Experiment gives bulk C (diamond, Fd-3m) a smallest direct gap of 7.0 eV (approximate, optical spectrum threshold).
Task: estimate the PBE0@PBE result for the (111) surface of carbon (Fd-3m, no. 227) (film thickness: 10.3 Å, termination: H).
Answer: theoretical lowest direct bandgap 4.077 eV

In experiments on Al0.8Ga0.2Sb (alloy, F-43m), the band gap is 1.49 eV (300 K, cast ingot, p-type 8.6e17 to 2.8e18 cm-3, optical).
Q: What does DFT (r2SCAN) give for the (11-20) surface of GaAl4Sb5 (R3m, no. 160) (8.7 Å slab)?
A: The theoretical lowest direct bandgap is 1.376 eV.

When bulk AlP (F-43m) is measured, the smallest direct gap is 3.6 eV (298 K).
Q: What does hybrid DFT (HSE06) give for the (110) surface of zinc-blende aluminum phosphide (17.4 Å slab)?
A: The theoretical lowest direct bandgap is 2.299 eV.

Task: estimate the HSE06@PBE result for lithium tellurite (C2/c, no. 15).
Answer: theoretical lowest direct bandgap 4.837 eV